First-principles data

r2SCAN+rVV10 gives SnGe2Te3 [Cm] a crystallographic density D_x of 6.24 g/cm³, an energy relative to competing phases of 24 meV/atom and a cohesive energy (E_coh) of 3.30 eV atom⁻¹.

revTPSS predicts that cubic Sc-Zr-Au compound Sc3ZrAu4 [Im-3m, #229] has a crystallographic density D_x of 10.93 g/cm³ and a total DOS at the Fermi energy of 0.84 per eV per atom.

r2SCAN+rVV10 predicts that rhombohedral rubidium beryllium phosphide Rb4BeP2 [R-3m, #166] has a crystallographic density D_x of 2.77 g/cm³, an energy relative to competing phases of -62 meV/atom and a cohesive energy (E_coh) of 2.53 eV atom⁻¹.

r²SCAN predicts that tetragonal YMg2Zr5CN7 [I4mm, #107] has a crystallographic density D_x of 6.01 g/cm³, an energy relative to competing phases of 33 meV/atom, a cohesive energy (E_coh) of 6.48 eV atom⁻¹ and a total DOS at the Fermi energy of 0.13 per eV per atom.